When Ti5ON4 (Immm) is calculated with r²SCAN, the modulus of rigidity (G) is 173 GPa, the elastic modulus is 430 GPa, the negative ratio of transverse to axial strain is 0.24, the D_calc is 5.42 g/cm3, the inverse volume compressibility is 280 GPa and the Ranganathan–Ostoja-Starzewski anisotropy index is 0.25.
When ordered CsNa0.5Li1.5Sb (Pm) is calculated with r²SCAN+rVV10 shifted to the HSE06 gap, the theoretical absorption onset relative to the band gap is 0.47 eV, the direct absorption onset at α = 10 μm⁻¹ is 2.33 eV, the 589 nm absorption coefficient due to k-conserving transitions is 5.4 per μm and the ideal solar cell efficiency for a 0.5 μm thick absorber with direct absorption only is 22.3 %.
When ordered In0.125Ga0.75Al0.125 (P4/mmm) is calculated with r²SCAN, the CIELAB lightness is 97, the a* value is 0.00, the yellowness (b*) is 0.00 and the C*ab is 0.00.
We ran r²SCAN on Ba2Ga4Ni5 (Fmmm) and found that its free-carrier plasma frequency is 2.75 eV, its root-mean-square Fermi velocity is 3.03 ×10⁵ m/s, its λ × ρ0 is 22.0 ×10⁻¹⁶ Ω m², its ħω_p,min is 2.15 eV, its ωp,max is 3.51 eV and its ρλ product along the best axis is 14.5 ×10⁻¹⁶ Ω m².